- trigonal Gd2O2S (#164), with the lattice vectors of Er2O2S: GGA-PBEsol mean distance to the nearest neighbour 2.351 Å, mean distance from the Gd site to its 4 nearest neighbours 2.248 Å
- BeO (P42/mnm): PBEsol+D3(BJ) calculated smallest direct gap 7.350 eV [experiment: BeO (wurtzite, P63mc): band gap = 10.5 eV (approximate value)]
- trigonal Co2ZrLaSi2 (#164), (0001) biaxial strain, ε = -1%: r²SCAN strain normal to the (0001) plane 0.901 %
- hexagonal AgSrAs (#194): PET-OMAD-S (machine-learned potential) shear modulus (Hill average) 32.65 GPa, Young's modulus (Hill average) 81.26 GPa, elastic constant C11 125.5 GPa, elastic constant C12 44.52 GPa, elastic constant C13 28.53 GPa, elastic constant C33 60.36 GPa
- monoclinic Lu4S4TeSe (#12): PET-MAD-S 1.6 (machine-learned potential) bulk modulus 53 GPa
- YScPdAg (Amm2): PET-OMat-S (machine-learned potential) formation energy -0.56 eV per atom
- orthorhombic CuSn (#63): HSE density of states within about 0.2 eV of the Fermi level 0.285 states/eV per atom, mean Fermi velocity 12.35 10⁵ m/s
- cubic CuPtMg2 (#225): GGA-PBEsol density of states within about 0.2 eV of the Fermi level 0.311 states/eV per atom, mean Fermi velocity 10.19 10⁵ m/s, shear modulus (Hill average) 33.17 GPa, Young's modulus (Hill average) 89.90 GPa, Drude plasma energy (mean over directions) 7.617 eV, resistivity times mean free path, ρλ (mean over directions) 8.862 10⁻¹⁶ Ω m²
- orthorhombic Cu4CdSrO6 (#25), (001) biaxial strain, ε = +1.2%: r²SCAN volume 12.7 Å³ per atom
- rhombohedral CdB2GeO6 (#148): GGA-PBEsol (remark: without LO-TO splitting) highest zone-center phonon frequency 1229 cm⁻¹
- orthorhombic GaIn4P4Sb (#44), 1.5 GPa: GGA-PBEsol volume 25.3 Å³ per atom
- tetragonal Ni2ZrB2 (#139): rMS-RPBEl density of states within about 0.2 eV of the Fermi level 0.540 states/eV per atom